Simulation summary

1. NbTiVSi6 (Fmm2): N12 ΔHf -0.7 eV atom⁻¹
2. monoclinic Al2Ga2STe5 (Cm, no. 8): MACE-MPA-0+D3(BJ) (machine-learned potential) (remark: doubtful: this method may have relaxed the cell to another structure than the given one) ΔHf -0.4 eV atom⁻¹
3. rhombohedral BiGa4NP2 (R3m, no. 160): rMS-RPBEl mean density of states in a window of roughly ±0.2 eV centred on EF 0.192 states/eV per atom
4. rhombohedral Ba3OS4Ti (R3m, no. 160): PBEsol low-frequency dielectric constant 13
5. Ti3Ir (Cmcm): PBEsol (remark: without LO-TO splitting) highest Γ-point phonon frequency 319 cm^-1
6. orthorhombic B4InN5 (Imm2, no. 44): PBEsol bulk modulus B0 304 GPa
7. Hg4CdTe5 (I-4m2): r2SCAN theoretical band gap 0.0 eV; vs measured: Hg0.8Cd0.2Te (alloy, F-43m): band gap 0.16 eV (298 K, optical absorption)
8. CaMg2In2N4 (Cm): PBEsol ΔHf -0.4 eV atom⁻¹